First-principles data

[r2SCAN meta-GGA] TiPdNiSn (F4̄3m, cubic), (110) face, 6.6 Å film: average nearest-neighbour interatomic distance = 2.617 Å, slab thickness between the outermost nuclei = 4.813 Å, minimum nearest-neighbour distance = 2.527 Å